Simulation summary

1. near-interfacial V_O in an amorphous Al₂O₃/InGa₃Zn₂O₈ bilayer, both layers amorphous, a-InGa₃Zn₂O₈ side of interface 1, d = 0.3 Å: HISS (remark: one site in one model; one charge is only metastable; the glass itself may hold the carrier; includes a wider rearrangement of the stack; a lower structure may be missing; the same calculation in HSE06 missed its lab check) transition level above valence band of amorphous InGa3Zn2O8 (+2/+1) 4.44 eV
2. the reaction O3* → O2* + O* on Ir(111) precovered with 1.2 (MeCp) per nm², 1.61 nm² cell: r2SCAN+rVV10//rev-vdW-DF2 (remark: the same calculation in rev-vdW-DF2 missed its lab check on clean surfaces' barriers; no saddle, as the path falls straight to the products; the top lies below the separated reactants or products) energy of the proposed path's top above the separately adsorbed products 2.23 eV, energy of the proposed path's top relative to the gas-phase reactant -3.35 eV
3. gas-phase dissociative ionization e⁻ + iPrCp → C5H4 (SMILES [C]1C=CC=C1) + iPr⁺ + 2 e⁻, parent molecule: isopropylcyclopentadienyl radical: B2GP-PLYP-D3(BJ)//ωB97X-D3(BJ) (remark: not checked against measurements) thermochemical threshold energy at 0 K 11.64 eV
4. amorphous HfO2, reaction Hf-O + HBr → Hf-Br + H-O of one molecule with one Hf-O bond, at one 2.12 Å bond picked as typical, with the attacked Hf bonded to 6 O, and the leaving O to 4 Hf at angles of 89°, 102° and 137° to the bond: r2SCAN+rVV10 (remark: a learned potential made the glass; the molecule falls apart with no barrier) calculated gap of the cell at Γ (in the product) 3.79 eV